Task: estimate the HSE result for InGeTe₃ (R-3, no. 148).
Answer: computed minimum direct energy gap 1.10 eV and computed Eg^SOC 0.78 eV

Q: What does HSE06 with spin-orbit coupling give for Cd3Te2Se (Cc)?
A: The bandgap calculated using HSE06 with SOC is 1.23 eV, the HSE06 spin splitting at the valence band maximum is 0.000 meV, the HSE06 linear spin-splitting constant α_VBM is 0.04 eV Å, the Rashba contribution to the spin texture at the valence band edge (HSE06) is 0.00 %, the HSE06 spin-splitting energy ΔE at the CBM is 0.000 meV and the HSE06 k-linear spin-splitting coefficient at the CBM is 0.01 eV Å.

Q: What does r²SCAN give for Mg₂Sn₃O₈ (P6₃mc, no. 186)?
A: The enthalpy of formation is -2.15 eV atom⁻¹.

Q: What does a fit to the RPA's screening (on r²SCAN's bands) give for CuNiSbS₃ (P2₁2₁2₁, no. 19)?
A: The range-separation parameter is 1.28 Å⁻¹.

Q: What does r²SCAN give for Ca₂ZrO₄ (Pbam, no. 55)?
A: The calculated density is 4.23 g/cm3, the energy relative to competing phases is -7 meV atom⁻¹ and the E_coh is 6.52 eV atom⁻¹.

Q: What does r²SCAN give for a (111) slab of Zr₃As (P4₂/n, no. 86)?
A: The E_surf is 1.75 J m-2.

Q: What does BEEF-vdW, on RPBE's structures give for a (0001) slab of ZrNi₃Ga₂ (P6₃/mmc, no. 194)?
A: The E_ads(H) from BEEF-vdW is -0.02 eV, the E_ads(S) from BEEF-vdW is -1.56 eV and the ΔE_H* − ΔE_S* from BEEF-vdW is 1.53 eV.

Q: What does PBE0 give for Ca₇Mg₄AuO₁₂ (Cm, no. 8)?
A: The V/N is 12.2 Å³ per atom.

Q: What does r²SCAN+rVV10 give for Cs₂K₂OBr₂ (I4/mmm, no. 139)?
A: The computed VBM–CBM gap is 1.63 eV.

Task: estimate the r²SCAN result for a (011) slab of VSe₂I₂ (C2/m, no. 12).
Answer: E_surf 0.04 J m-2

Task: estimate the r²SCAN result for FeGaGe (I4mm, no. 107).
Answer: calculated density 8.08 g/cm3, energy relative to competing phases 209 meV atom⁻¹, E_coh 3.66 eV atom⁻¹ and N(EF) 0.21 per eV per atom

Task: estimate the r²SCAN result for Pr₂(CN₂)₃ (C2/m, no. 12) (remark: 4f moments left out).
Answer: magnetic moment 0.00 μB per atom